DFT results

BaGa3Cd (I4mm) | r2SCAN | calculated density: 6.339 g/cm³ | average nearest-neighbour interatomic distance: 2.865 angstrom | a: 4.606 angstrom | c lattice constant: 11.33 angstrom | ⟨d_NN⟩ (Cd site, 5-fold coordination): 2.767 angstrom
GaAl2N3 (Immm) | r2SCAN | calculated density: 5.315 g/cm³ | average nearest-neighbour interatomic distance: 2.025 angstrom | a: 2.900 angstrom | b-axis lattice constant: 4.102 angstrom | c lattice constant: 8.706 angstrom | ⟨d_NN⟩ (N site, 6-fold coordination): 2.051 angstrom
SbNbO4 (Cmc21) | HSE06 | calculated density: 5.526 g/cm³ | average nearest-neighbour interatomic distance: 1.938 angstrom | a: 3.912 angstrom | b-axis lattice constant: 14.70 angstrom | c lattice constant: 5.823 angstrom | average nearest-neighbor distance around Sb (CN = 7): 2.521 angstrom [measured: SbNbO4 (stibiocolumbite, Pna21): density = 5.68 g/cm³ (calculated from unit cell, X-ray)]
TaWNb2C4 (Pmm2) | r2SCAN | calculated density: 11.04 g/cm³ | average nearest-neighbour interatomic distance: 2.222 angstrom | a: 3.008 angstrom | b-axis lattice constant: 5.719 angstrom | c lattice constant: 5.233 angstrom | ⟨d_NN⟩ (Nb site, 6-fold coordination): 2.274 angstrom
Pt8NiAu (P4/m) | r2SCAN | calculated density: 19.89 g/cm³ | average nearest-neighbour interatomic distance: 2.697 angstrom | a: 6.216 angstrom | c lattice constant: 3.925 angstrom | average nearest-neighbor distance around Au (CN = 12): 2.825 angstrom | average nearest-neighbor distance around Ni (CN = 12): 2.727 angstrom
BaCaSr4In2O2 (I4/mmm) | r2SCAN | calculated density: 4.683 g/cm³ | average nearest-neighbour interatomic distance: 2.782 angstrom | a: 7.303 angstrom | c lattice constant: 10.50 angstrom | average nearest-neighbor distance around Ba (CN = 2): 2.790 angstrom | average nearest-neighbor distance around Ca (CN = 2): 2.459 angstrom
Zn2Ge (Fm-3m) | r2SCAN | calculated density: 6.379 g/cm³ | average nearest-neighbour interatomic distance: 2.581 angstrom | a: 5.961 angstrom | ⟨d_NN⟩ (Zn site, 4-fold coordination): 2.581 angstrom
Ca4AsPF2 (Pmm2) | r2SCAN | calculated density: 2.905 g/cm³ | average nearest-neighbour interatomic distance: 2.630 angstrom | a: 3.930 angstrom | b-axis lattice constant: 4.305 angstrom | c lattice constant: 10.28 angstrom | average nearest-neighbor distance around P (CN = 7): 2.956 angstrom
ZrCoAs (F-43m), -1.2% biaxial strain in the (001) plane | r2SCAN | calculated density: 7.772 g/cm³ | average nearest-neighbour interatomic distance: 2.500 angstrom | distance from zirconium to the closest atom in its first coordination shell: 2.500 angstrom | maximum first-shell Zr–neighbour separation r_max: 2.500 angstrom | out-of-plane strain normal to (001): 0.815 %
V3Fe5 (R32) | r2SCAN (remark: doubtful) | calculated density: 7.302 g/cm³ | average nearest-neighbour interatomic distance: 2.366 angstrom | a: 6.503 angstrom | c lattice constant: 8.049 angstrom | ⟨d_NN⟩ (V site, 14-fold coordination): 2.687 angstrom
Sr2LuPO6 (Fm-3m), initially R-3 | r2SCAN | calculated density: 6.750 g/cm³ | average nearest-neighbour interatomic distance: 1.976 angstrom | a: 7.773 angstrom | shortest distance between lutetium and a neighbouring atom: 2.160 angstrom
Sn3PbS2Se2 (C2/m) | r2SCAN | calculated density: 6.168 g/cm³ | average nearest-neighbour interatomic distance: 2.923 angstrom | a: 13.98 angstrom | b-axis lattice constant: 4.209 angstrom | c lattice constant: 7.293 angstrom | ∠(a, c) of the conventional cell: 99.89 deg
CuPt-ordered GaAs0.5P0.5 | r2SCAN | calculated density: 4.745 g/cm³ | average nearest-neighbour interatomic distance: 2.384 angstrom | a: 3.930 angstrom | c lattice constant: 19.26 angstrom | ⟨d_NN⟩ (P site, 4-fold coordination): 2.384 angstrom
Sn2Ge5C (Cmm2) | r2SCAN | calculated density: 5.678 g/cm³ | average nearest-neighbour interatomic distance: 2.297 angstrom | a: 7.903 angstrom | b-axis lattice constant: 7.999 angstrom | c lattice constant: 5.668 angstrom | mean nearest-neighbour (NN) separation for germanium: 2.334 angstrom
GePb3C3Sn (R3m) | r2SCAN | calculated density: 8.240 g/cm³ | average nearest-neighbour interatomic distance: 2.300 angstrom | a: 3.584 angstrom | c lattice constant: 46.13 angstrom | average distance from the Pb site to its first coordination shell: 2.279 angstrom
LuNbS2O2 (C2) | r2SCAN | calculated density: 5.976 g/cm³ | average nearest-neighbour interatomic distance: 2.163 angstrom | a: 7.978 angstrom | b-axis lattice constant: 12.52 angstrom | c lattice constant: 5.401 angstrom | ∠(a, c) of the conventional cell: 131.4 deg